Within DFT-PBEsol, neutral interstitial Li (Li(i)) in α-quartz SiO2 (27-atom cell) is found to have a largest host-atom relaxation distance of 0.174 angstrom. HfZrO4 [P21/m] was studied in HSE06@PBE, where its calculated band-gap energy equals 6.27 eV. the zinc-blende InSb (110) surface (11.7 Å film) was studied in r2SCAN+rVV10 (remark: doubtful: it includes the strain energy of another functional's geometry), where its surface energy σ equals 0.54 J/m². P substituting for S (P(S)) (site 2 of 3) in Hf2TiS3Se3 [P3m1] (16.7% P) was studied in PBE+D3(BJ) (remark: doubtful), where its total magnetic moment per cell equals 0.101 μB and its largest single-site spin moment (m_max) equals 0.039 μB. A neutral S vacancy (V(S)) in Na3TaS4 [P-43m] (32-atom cell, from the pure elements) was studied in DFT-PBEsol, where its formation enthalpy equals 3.71 eV. Within DFT-PBE, the (100) surface of In2AlNSb2 [I-4m2] (6.2 Å film) is found to have a DOS within ~0.2 eV of EF of 0.194 states/eV per atom. BaCuCoAs2 [I-4m2] was studied in PET-OMat-S (machine-learned potential) (remark: without LO-TO splitting), where its highest Γ-point phonon frequency equals 227 cm⁻¹. the AuCuSn2 (001) surface [Pnnm] (4.3 Å film) was studied in DFT-PBEsol, where its DOS within ~0.2 eV of EF equals 0.559 states/eV per atom. Within DFT-PBEsol, BaRh2AsP [I4mm] is found to have a cell volume per atom of 20.1 Å³ per atom. Within PBE+D3(BJ), a sheet of WSSe [R3m] (4 layers) is found to have a cleavage energy of 0.69 J/m². A neutral As vacancy (V(As)) in Nb2AsP [Imm2] (under -0.75% of biaxial strain in the (001) plane ({001} on the underlying tetragonal axes), 36-atom cell, from the pure elements) was studied in SevenNet-l3i5 (machine-learned potential), where its formation enthalpy equals 2.94 eV. The (11-20) surface of SnSi5 [P3m1] (4.0 Å film, hydrogen-capped) was studied in revPBE, where its VBM depth below vacuum equals 5.00 eV.